Simulation summary

According to r2SCAN-D4//PBE0-D3(BJ), the gas-phase reaction Si5H12 + NH3 → Si(SiH3)3(NH2) + SiH4 (remark: not checked against measurements; the barrier from the reactants' complex may be much higher) has an enthalpy of activation at 298 K (one step, relative to separated reactants) of 156.6 kJ/mol.
At the HSE level, Os on Si's site in α-quartz SiO2 (P3221) (net spin 3 μB at charge -1 and 2 μB at charge -2, in a metastable form at charge -1) shows a mass-weighted displacement ΔQ between charge states -1 and -2 of 5.77 amu^½ Å and a max. atomic displacement, -1/-2 of 0.48 Å.